DFT results

Crystal	Space group	Theory	Result
ordered Ag₂MgIn₀.₁₂₅Ga₀.₈₇₅F₇	C2/m	r²SCAN	formation energy -2.55 eV per atom
Ta4Ni2N	Fd-3m	r²SCAN	volume 13.7 Å³ per atom
NdHfIr	P4/nmm	r²SCAN	density 11.93 g/cm³; energy above competing phases -27 meV/atom; states at Fermi level 1.01 per eV per atom
Ba₃TiO₅	I4/mcm	HSE	calculated least direct gap 4.17 eV; calculated band gap with spin-orbit coupling 4.14 eV
FeRhSb6	C2/m	r²SCAN	net magnetic moment 0.00 μB per atom
ordered Hg₀.₂₅Zn₀.₇₅S	P4̄3m	derived from a search for surface states (r2SCAN+rVV10)	share of the crystal's semilocal gap that the face keeps 94 %
HfTaC₂	R3̄m	r²SCAN	bulk modulus 294 GPa
HfFe₆Ge₄Si₂	P6/mmm	r²SCAN	largest atomic moment 2.44 μB; magnetisation 0.00 T; size of the spin polarisation at Fermi level 0.00 %; lead of parallel spins over the best other order -35 meV per magnetic atom